Calculated properties

Q: What does DFT-PBEsol give for trigonal Ru4Ir3 (space group P3m1, trigonal) (under 12 GPa)?
A: The volume strain ε_V is -2.985 %.

Task: estimate the DFT-PBE result for Mo2CoNiP2 (space group P-62m) (at 3 GPa).
Answer: volume strain ε_V -1.180 %

Task: estimate the DFT (r2SCAN) result for Sr3Hf2SnO9 (space group P4/mmm) (at 2.5 GPa).
Answer: volume strain ε_V -1.373 %

Task: estimate the DFT-PBEsol result for La2ScAlO6 (space group P4/mmm) (at 1.5 GPa).
Answer: volume strain ε_V -0.786 %

Q: What does DFT (r2SCAN) give for tetragonal Pb2ZrSnO6 (space group P4/mmm, tetragonal) (under 16 GPa)?
A: The volume strain ε_V is -7.553 %.

Task: estimate the DFT (r2SCAN) result for cinnabar-type mercuric telluride (under 0.5 GPa).
Answer: volume strain ε_V -3.013 %

Task: estimate the DFT-PBE result for rhombohedral TaNb2V2N5 (space group R3m, rhombohedral) (under 8 GPa).
Answer: volume strain ε_V -2.455 %

Q: What does DFT-PBE give for tetragonal Ba2ZrTiO6 (space group P4/mmm, tetragonal) (under 5 GPa)?
A: The volume strain ε_V is -3.002 %.

Task: estimate the DFT-PBEsol result for tetragonal BaMgBiCl (space group P4/nmm, tetragonal) (under 0.5 GPa).
Answer: volume strain ε_V -1.856 %

Task: estimate the DFT-PBE result for rhombohedral MgRuP2 (space group R3m, rhombohedral) (under 4 GPa).
Answer: volume strain ε_V -4.351 %

Q: What does DFT-PBE give for tetragonal Ca2SbTaO6 (space group I4/m, tetragonal) (under 6 GPa)?
A: The volume strain ε_V is -4.209 %.

Q: What does rev-vdW-DF2 give for AlB2N3 (space group P3m1) (at 3 GPa)?
A: The volume strain ε_V is -8.669 %.

Q: What does PBE+D3(BJ) give for trigonal V2SSe2 (space group P-3m1, trigonal) (under 1 GPa)?
A: The volume strain ε_V is -6.197 %.

Q: What does PBE+D3(BJ) give for rhombohedral ScAuH2F2 (space group R3m, rhombohedral) (under 1.5 GPa)?
A: The volume strain ε_V is -4.287 %.

Q: What does DFT-PBE give for tetragonal Ni9Al3C (space group P4/mmm, tetragonal) (under 3 GPa)?
A: The volume strain ε_V is -1.609 %.

Task: estimate the DFT-PBEsol result for InAgBr2 (space group R3m) (at 2 GPa).
Answer: volume strain ε_V -15.00 %

Q: What does DFT-PBEsol give for tetragonal SiSn (space group I-4m2, tetragonal) (under 1.5 GPa)?
A: The volume strain ε_V is -1.878 %.

Q: What does DFT (LDA) give for wurtzite boron phosphide (space group P63mc, hexagonal) (under 7.5 GPa)?
A: The volume strain ε_V is -3.881 %.

Task: estimate the DFT-PBE result for TiYO3 (space group P3m1) (at 10 GPa).
Answer: volume strain ε_V -6.665 %

Task: estimate the DFT-PBEsol result for HfNbO4 (space group P-4m2) (at 10 GPa).
Answer: volume strain ε_V -4.274 %

Task: estimate the DFT (r2SCAN) result for trigonal HfWMo2N4 (space group P3m1, trigonal) (under 2.5 GPa).
Answer: volume strain ε_V -0.732 %

Task: estimate the DFT-PBE result for rhombohedral TaNb4N5 (space group R-3m, rhombohedral) (under 3 GPa).
Answer: volume strain ε_V -0.950 %

Q: What does DFT-PBEsol give for tetragonal FeMnCdPb (space group P4mm, tetragonal) (under 6 GPa)?
A: The volume strain ε_V is -6.218 %.

Task: estimate the DFT-PBE result for Al2PAs (space group P3m1) (at 2 GPa).
Answer: volume strain ε_V -2.510 %